Simulation summary

MS2 gives ordered Sn0.25Ge0.25Si0.5O2 (C2) a conduction-band effective mass of 0.59 m_e.
optB88-vdW gives AlB2N3 (Cmc21) (at 12 GPa) a conduction-band effective mass of 0.90 m_e.
TASK predicts that MgHg2STe2 (Imm2) has a conduction-band effective mass of 0.11 m_e.
DFT-PBE predicts that ordered Sc0.75In0.25N (P2_1/m) (uniaxial [100] strain of -1.5%) has a conduction-band effective mass of 0.49 m_e.